Calculated properties

Ti4Cu3Ag3 (Amm2, no. 38) | PET-OMat-S (machine-learned potential) (remark: not the ground state) | highest phonon frequency at q = 0 for the cell used in the calculation: 232.7 1/cm
Tl2MnBr4Cl2 (I4/mmm, no. 139) | PET-OMat-S (machine-learned potential) | highest phonon frequency at q = 0 for the cell used in the calculation: 339.5 1/cm
Ag4Au5Cu6 (R3, no. 146) | EAM (force field) | highest phonon frequency at q = 0 for the cell used in the calculation: 219.4 1/cm | E_mix (ref. Au3Cu2 and Ag3Cu2, both P-3m1): 14.62 meV/atom
LiAgUF8 (I-4m2, no. 119) | r²SCAN | highest phonon frequency at q = 0 for the cell used in the calculation: 543.0 1/cm
ordered Mo0.25W0.75Rh2 (Cm, no. 8) | SevenNet-0 (machine-learned potential) | highest phonon frequency at q = 0 for the cell used in the calculation: 209.8 1/cm | E_mix (ref. MoRh2 and WRh2, both Cmcm): 1.746 meV/atom
Pb4Cd2TeSe5 (C2) | PET-MAD-S 1.6 (machine-learned potential) | highest phonon frequency at q = 0 for the cell used in the calculation: 146.0 1/cm | E_mix (ref. Pb2CdSe3 and Pb2CdTe3, both Immm): 7.509 meV/atom
ordered Hf0.25Zr1.75O (Cm, no. 8) | MACE-MPA-0 (machine-learned potential) | highest phonon frequency at q = 0 for the cell used in the calculation: 409.9 1/cm
rhombohedral CaUO4 | GGA-PBEsol | highest phonon frequency at q = 0 for the cell used in the calculation: 691.0 1/cm
K2MnI5Cl (I4mm, no. 107) | PET-OMat-S (machine-learned potential) | highest phonon frequency at q = 0 for the cell used in the calculation: 303.9 1/cm
Li3AlGa2O6 (Cm) | r²SCAN | highest phonon frequency at q = 0 for the cell used in the calculation: 875.8 1/cm | E_mix (ref. LiAlO2 and LiGaO2, both R3m): -2.216 meV/atom
CsRbNa2Zn2S4 (C2) | PET-OMAD-S (machine-learned potential) | highest phonon frequency at q = 0 for the cell used in the calculation: 319.8 1/cm | E_mix (ref. CsNaZnS2 and RbNaZnS2, both C2/c): 1.856 meV/atom
Cs2TlH3F6 (C2/m, no. 12) | WC | highest phonon frequency at q = 0 for the cell used in the calculation: 1784 1/cm | E_mix (ref. CsHF2 and TlHF2, both R-3m): -0.162 meV/atom
Mg3Tl4Al2 (C2/m, no. 12) | MACE-MPA-0 (machine-learned potential) | highest phonon frequency at q = 0 for the cell used in the calculation: 191.7 1/cm
CaZrGe2O7 (C2, no. 5) | GGA-PBEsol | highest phonon frequency at q = 0 for the cell used in the calculation: 885.7 1/cm
Sr2Pb2Sb2O (I4mm, no. 107) | SevenNet-0 (machine-learned potential) | highest phonon frequency at q = 0 for the cell used in the calculation: 259.8 1/cm
Ga2TeS, sheet | PET-MAD-S 1.6+D3(BJ) (machine-learned potential) | highest phonon frequency at q = 0 for the cell used in the calculation: 333.9 1/cm
YAsO4 (P6_222, no. 180) | MACE-MPA-0 (machine-learned potential) | highest phonon frequency at q = 0 for the cell used in the calculation: 913.4 1/cm
Pb6STe4Se (Cm, no. 8) | MACE-MPA-0 (machine-learned potential) | highest phonon frequency at q = 0 for the cell used in the calculation: 182.4 1/cm | E_mix (ref. Pb6STe5 and Pb6SSe5, both C2/m): 2.222 meV/atom
ordered Sn0.75Si0.25Se2 (C222, no. 21) | MACE-MPA-0 (machine-learned potential) | highest phonon frequency at q = 0 for the cell used in the calculation: 378.0 1/cm
Sr2Sn2SeS3 (Cm, no. 8) | PET-OMAD-S (machine-learned potential) | highest phonon frequency at q = 0 for the cell used in the calculation: 232.2 1/cm | E_mix (ref. SrSnS2 and SrSnSe2, both Cm): -6.564 meV/atom
Na3LiPtO4 (Cm, no. 8) | MACE-MPA-0 (machine-learned potential) | highest phonon frequency at q = 0 for the cell used in the calculation: 602.9 1/cm | E_mix (ref. Li4PtO4 and Na4PtO4, both I4/m): 16.25 meV/atom
LaNpAu4Ge4 (Cmmm, no. 65) | MACE-MPA-0 (machine-learned potential) | highest phonon frequency at q = 0 for the cell used in the calculation: 248.9 1/cm
Sc2Ag2CrW3O16 (P-4m2, no. 115) | PET-MAD-S 1.6 (machine-learned potential) | highest phonon frequency at q = 0 for the cell used in the calculation: 969.6 1/cm
Mg3ZnMo4O16 (C2, no. 5) | PET-OMAD-S (machine-learned potential) | highest phonon frequency at q = 0 for the cell used in the calculation: 870.0 1/cm | E_mix (ref. ZnMoO4 and MgMoO4, both P2/c): -0.340 meV/atom
Ag2Al2S3O (C2, no. 5) | MACE-MPA-0 (machine-learned potential) | highest phonon frequency at q = 0 for the cell used in the calculation: 918.7 1/cm
Cs2ThIBr5 (I4mm) | PET-OMat-S (machine-learned potential) | highest phonon frequency at q = 0 for the cell used in the calculation: 180.6 1/cm | E_mix (ref. Cs2ThI6 and Cs2ThBr6, both Fm-3m): 1.428 meV/atom
H8N2ClF (F-43m, no. 216) | SevenNet-l3i5 (machine-learned potential) | highest phonon frequency at q = 0 for the cell used in the calculation: 3151 1/cm
HfNb5Pd4Al6 (Amm2, no. 38) | PET-OMAD-S (machine-learned potential) | highest phonon frequency at q = 0 for the cell used in the calculation: 354.7 1/cm | E_mix (ref. Hf3Pd2Al3 and Nb3Pd2Al3, both P-62m): 5.228 meV/atom
Au2HgSiSTe2Se (Cm, no. 8) | PET-OMat-S (machine-learned potential) | highest phonon frequency at q = 0 for the cell used in the calculation: 466.0 1/cm
ordered Sn0.5Si0.5O2 (Cc, no. 9) | rigid-ion Morse (force field) (remark: doubtful: it relaxed to a cell whose proportions differ from the given one's by over 8%) | highest phonon frequency at q = 0 for the cell used in the calculation: 996.9 1/cm
Li4Bi4SeS3 (Cm, no. 8) | PET-OMAD-S+D3(BJ) (machine-learned potential) | highest phonon frequency at q = 0 for the cell used in the calculation: 422.6 1/cm | E_mix (ref. LiBiS and LiBiSe, both P21/m): -4.954 meV/atom
ordered InTe0.25S0.75 (Fmm2, no. 42) | GGA-PBEsol | highest phonon frequency at q = 0 for the cell used in the calculation: 312.9 1/cm